Calculated properties

orthorhombic Hf$_{2}$As [Pnnm, orthorhombic] by r²SCAN → average Bader charge of Hf 0.91 e, average Bader charge of As -1.83 e
tetragonal Cu$_{2}$AgAu$_{9}$ [P4/mmm, tetragonal] by r²SCAN → average Bader charge of Cu 0.43 e, average Bader charge of Ag 0.29 e, average Bader charge of Au -0.13 e
triclinic C$_{26}$H$_{20}$B$_{2}$Br$_{2}$N$_{4}$O$_{4}$ [P-1, triclinic] by r2SCAN+rVV10 → average Bader charge of C 0.11 e, average Bader charge of H 0.19 e, average Bader charge of B 2.31 e, average Bader charge of O -1.45 e, average Bader charge of N -1.28 e, average Bader charge of Br -0.13 e
tetragonal La$_{2}$Pt$_{4}$CuP$_{3}$ [P-4m2, tetragonal] by r²SCAN → average Bader charge of La 1.66 e, average Bader charge of Pt -0.69 e, average Bader charge of Cu 0.15 e, average Bader charge of P -0.24 e
tetragonal Hf$_{2}$ZrIr [P4/mmm, tetragonal] by r²SCAN → average Bader charge of Hf 0.86 e, average Bader charge of Zr 0.37 e, average Bader charge of Ir -2.02 e
orthorhombic Y$_{3}$IrPt$_{2}$In$_{2}$Sn [Amm2, orthorhombic] by r²SCAN → average Bader charge of Y 1.74 e, average Bader charge of Ir -1.66 e, average Bader charge of Pt -1.90 e, average Bader charge of In 0.09 e, average Bader charge of Sn 0.05 e
orthorhombic Sr$_{2}$GaSi$_{3}$ [Pmm2, orthorhombic] by r²SCAN → average Bader charge of Sr 1.32 e, average Bader charge of Ga -0.45 e, average Bader charge of Si -0.73 e
tetragonal Cu$_{5}$SnAs [P4/mmm, tetragonal] by r²SCAN → average Bader charge of Cu 0.09 e, average Bader charge of Sn 0.13 e, average Bader charge of As -0.55 e